Calculated properties

Si2TeSe2 (Cc), temperature: 600, bands: hse06, doping: 19; Boltzmann transport at a constant relaxation time (r2SCAN's bands fitted to HSE06's, with spin-orbit coupling); thermoelectric power from the band structure alone for 10¹⁹ electrons/cm³ at 600 K: -510 uV/K; m*_cond (10¹⁹ electrons/cm³, 600 K): 1.24 m_e; n-type complexity factor Nv*K* at 600 K and n = 10¹⁹ cm⁻³: 3.1; power factor S²σ at optimal electron doping at 600 K for a relaxation time of 10 fs: 35.1 μW/(cm K²); doping-optimised n-type power factor along the most favourable axis at 600 K for a 10 fs scattering time: 58.7 μW/(cm K²); n-type power factor anisotropy at 600 K (best-axis peak over worst-axis value at the same doping): 3.0
rubidium antimonide (RbSb) (P2_12_12_1), temperature: 600, bands: hse06, doping: 19; Boltzmann transport at a constant relaxation time (r2SCAN's bands fitted to HSE06's, with spin-orbit coupling); thermoelectric power from the band structure alone for 10¹⁹ electrons/cm³ at 600 K: -314 uV/K; m*_cond (10¹⁹ electrons/cm³, 600 K): 0.53 m_e; n-type complexity factor Nv*K* at 600 K and n = 10¹⁹ cm⁻³: 1.1; power factor S²σ at optimal electron doping at 600 K for a relaxation time of 10 fs: 9.7 μW/(cm K²); doping-optimised n-type power factor along the most favourable axis at 600 K for a 10 fs scattering time: 23.9 μW/(cm K²); n-type power factor anisotropy at 600 K (best-axis peak over worst-axis value at the same doping): 21.5
Ga2SiTe (I-42d), temperature: 600, bands: hse06, doping: 19; Boltzmann transport at a constant relaxation time (r2SCAN's bands fitted to HSE06's, with spin-orbit coupling); thermoelectric power from the band structure alone for 10¹⁹ electrons/cm³ at 600 K: -434 uV/K; m*_cond (10¹⁹ electrons/cm³, 600 K): 0.30 m_e; n-type complexity factor Nv*K* at 600 K and n = 10¹⁹ cm⁻³: 10.9; power factor S²σ at optimal electron doping at 600 K for a relaxation time of 10 fs: 73.1 μW/(cm K²); doping-optimised n-type power factor along the most favourable axis at 600 K for a 10 fs scattering time: 79.3 μW/(cm K²); n-type power factor anisotropy at 600 K (best-axis peak over worst-axis value at the same doping): 1.3
rubidium copper selenide (RbCu3Se2) (P-3m1), temperature: 600, bands: hse06, doping: 19; Boltzmann transport at a constant relaxation time (r2SCAN's bands fitted to HSE06's, with spin-orbit coupling); thermoelectric power from the band structure alone for 10¹⁹ electrons/cm³ at 600 K: -367 uV/K; m*_cond (10¹⁹ electrons/cm³, 600 K): 0.57 m_e; n-type complexity factor Nv*K* at 600 K and n = 10¹⁹ cm⁻³: 1.9; power factor S²σ at optimal electron doping at 600 K for a relaxation time of 10 fs: 42.5 μW/(cm K²); doping-optimised n-type power factor along the most favourable axis at 600 K for a 10 fs scattering time: 51.6 μW/(cm K²); n-type power factor anisotropy at 600 K (best-axis peak over worst-axis value at the same doping): 2.1
ordered GeSe0.25S0.75 (P-1), temperature: 600, bands: hse06, doping: 19; Boltzmann transport at a constant relaxation time (r2SCAN's bands fitted to HSE06's, with spin-orbit coupling); thermoelectric power from the band structure alone for 10¹⁹ electrons/cm³ at 600 K: -462 uV/K; m*_cond (10¹⁹ electrons/cm³, 600 K): 0.44 m_e; n-type complexity factor Nv*K* at 600 K and n = 10¹⁹ cm⁻³: 8.4; power factor S²σ at optimal electron doping at 600 K for a relaxation time of 10 fs: 59.7 μW/(cm K²); doping-optimised n-type power factor along the most favourable axis at 600 K for a 10 fs scattering time: 91.7 μW/(cm K²); n-type power factor anisotropy at 600 K (best-axis peak over worst-axis value at the same doping): 2.7
potassium tin antimonide (KSnSb) (P6_3mc), temperature: 600, bands: hse06, doping: 19; Boltzmann transport at a constant relaxation time (r2SCAN's bands fitted to HSE06's, with spin-orbit coupling); thermoelectric power from the band structure alone for 10¹⁹ electrons/cm³ at 600 K: -374 uV/K; m*_cond (10¹⁹ electrons/cm³, 600 K): 0.25 m_e; n-type complexity factor Nv*K* at 600 K and n = 10¹⁹ cm⁻³: 7.0; power factor S²σ at optimal electron doping at 600 K for a relaxation time of 10 fs: 44.0 μW/(cm K²); doping-optimised n-type power factor along the most favourable axis at 600 K for a 10 fs scattering time: 53.2 μW/(cm K²); n-type power factor anisotropy at 600 K (best-axis peak over worst-axis value at the same doping): 2.1